First-principles data

AlKSe2 [No. 140], -1.2% (001) biaxial strain / revTPSS / median energy of the optical transitions: 6.143 eV / energy relative to the unstrained cell: 1.333 meV/atom / mean in-plane stress, positive in tension: -0.680 GPa
ScKFr2Cl6 [No. 225] / AK13 / median energy of the optical transitions: 13.40 eV
CaSn2S3 [P-3m1], at 3 GPa / DFT (LDA) / median energy of the optical transitions: 3.216 eV
KSrSb [P4/nmm] / LAK / median energy of the optical transitions: 3.580 eV
Al3ScN4 [No. 38], Amm2 site ordering / hybrid DFT (HSE06) / median energy of the optical transitions: 9.061 eV
NiCaF6 [No. 148], +2.4% (11-20) biaxial strain / DFT (r2SCAN) / median energy of the optical transitions: 5.227 eV / energy relative to the unstrained cell: 1.762 meV/atom / mean in-plane stress, positive in tension: 1.340 GPa
VNbCaO6 [No. 8], [010]–[100] shear strain: +3% / Hartree-Fock / median energy of the optical transitions: 17.75 eV
BaHfN2O8 [P-3m1] / SCAN / median energy of the optical transitions: 10.30 eV
chalcopyrite MgSiAs2 [I-42d], -4.5% biaxial strain in the (100) plane / WC / median energy of the optical transitions: 3.992 eV
CO2 [No. 136], under 2 GPa / DSH (remark: doubtful: the result may have an error that comes from the set-up or the analysis) / median energy of the optical transitions: 15.26 eV
scheelite HfGeO4, +2.4% (110) biaxial strain / r2SCAN+rVV10 / median energy of the optical transitions: 9.824 eV / energy relative to the unstrained cell: 12.70 meV/atom / mean in-plane stress, positive in tension: 8.759 GPa
B3 ZnO, [110]–[001] shear strain: +2.25% / DFT-PBEsol / median energy of the optical transitions: 4.813 eV / energy relative to the unstrained cell: 1.208 meV/atom / shear stress: 1.439 GPa
Al4GaN2P3 [No. 119] / TASK / median energy of the optical transitions: 6.445 eV
β-GaCuO2, -2.4% [001] uniaxial strain / mBJ / median energy of the optical transitions: 6.306 eV
ScYC3N6 [No. 8] / DFT (r2SCAN) / median energy of the optical transitions: 6.705 eV
Ge3Si3C2 [No. 25], -2.4% [001] uniaxial strain / DFT (r2SCAN) / median energy of the optical transitions: 4.627 eV / energy relative to the unstrained cell: 4.907 meV/atom / uniaxial stress, positive in tension: -4.030 GPa
ZrSe3 [No. 11], +3% (001) biaxial strain / rev-vdW-DF2 / median energy of the optical transitions: 3.626 eV / energy relative to the unstrained cell: 14.75 meV/atom / mean in-plane stress, positive in tension: 3.177 GPa
HgCu2SiSSe3 [No. 8] / DFT-PBEsol / median energy of the optical transitions: 3.049 eV
InScS3 [No. 36] / r2SCAN+D3(BJ) / median energy of the optical transitions: 5.416 eV
GaInAg2S4 [No. 121] / DFT (r2SCAN) / median energy of the optical transitions: 5.727 eV
InYC3N6 [No. 8] / DFT (r2SCAN) / median energy of the optical transitions: 6.962 eV
GaAl6ScN8 [No. 156], +3.6% [0001] uniaxial strain / rSCAN / median energy of the optical transitions: 8.523 eV / energy relative to the unstrained cell: 14.11 meV/atom / uniaxial stress, positive in tension: 11.86 GPa
Mg2Hg2S3Te [No. 8] / DFT-PBEsol / median energy of the optical transitions: 3.773 eV
TiAlAgSe4 [No. 82] / DFT (LDA) / median energy of the optical transitions: 3.167 eV